Calculated properties

With HSE, we obtain for Ti2MnIn (P4/mmm, No. 123) (remark: doubtful: it includes the strain energy of another functional's geometry) a formation energy of 0.09 eV per atom.
With GGA-PBEsol, we obtain for ScMnBr5 (C2/c, No. 15) a formation energy of -1.36 eV per atom.
Calculations on TiV3S5Te3 (P3m1, No. 156) with rev-vdW-DF2 yield a formation energy of -0.81 eV per atom.
Calculations on U3O8 (uranium(V,VI) oxide) (Cmmm, No. 65) (started as Cmmm) with HSE (remark: doubtful: it includes the strain energy of another functional's geometry) yield a formation energy of -3.44 eV per atom. Measurements on U3O8 (Amm2) find a formation enthalpy of -854.4 kcal/mol (298 K, combustion calorimetry).